- orthorhombic CaIrZnAl (Cmc2$_1$): r²SCAN mean Bader charge (Ca) 1.39 e, mean Bader charge (Ir) -2.77 e, mean Bader charge (Zn) -0.04 e, mean Bader charge (Al) 1.42 e
- triclinic C$_5$H$_6$N$_3$Br (P$\bar{1}$): r²SCAN+rVV10 mean Bader charge (C) 0.63 e, mean Bader charge (H) 0.14 e, mean Bader charge (N) -1.29 e, mean Bader charge (Br) -0.09 e
- monoclinic Nb$_2$VS$_4$ (C2/m): r²SCAN mean Bader charge (Nb) 1.48 e, mean Bader charge (V) 1.40 e, mean Bader charge (S) -1.09 e
- trigonal ZnPtF$_6$ (P$\bar{3}$1c): r²SCAN mean Bader charge (Zn) 1.58 e, mean Bader charge (Pt) 2.07 e, mean Bader charge (F) -0.61 e
- triclinic CH$_2$N$_4$ (P1): r²SCAN+rVV10 mean Bader charge (C) 1.09 e, mean Bader charge (H) 0.39 e, mean Bader charge (N) -0.47 e
- SrPbF6 (Fm-3m): r²SCAN mean Bader charge (Sr) 1.77 e, mean Bader charge (Pb) 2.56 e, mean Bader charge (F) -0.72 e
- ZrBi (Cmcm): r²SCAN mean Bader charge (Zr) 1.14 e, mean Bader charge (Bi) -1.14 e
- orthorhombic Ca$_5$Si$_2$Bi$_2$ (Cmce): r²SCAN+rVV10 mean Bader charge (Ca) 1.37 e, mean Bader charge (Si) -1.59 e, mean Bader charge (Bi) -1.82 e
- tetragonal Hf$_6$MoPd (I4/mmm): r²SCAN mean Bader charge (Hf) 0.48 e, mean Bader charge (Mo) -1.26 e, mean Bader charge (Pd) -1.62 e
- CsSc(SeO3)2 (Pnma): r²SCAN mean Bader charge (Cs) 0.90 e, mean Bader charge (Sc) 2.18 e, mean Bader charge (Se) 2.06 e, mean Bader charge (O) -1.20 e
- La6SiAs2S3 (C2/m): r²SCAN+rVV10 mean Bader charge (La) 1.63 e, mean Bader charge (Si) -1.87 e, mean Bader charge (As) -1.74 e, mean Bader charge (S) -1.47 e
- trigonal Bi$_4$VTe$_7$ (P$\bar{3}$m1): r²SCAN+rVV10 mean Bader charge (Bi) 0.78 e, mean Bader charge (V) 1.05 e, mean Bader charge (Te) -0.60 e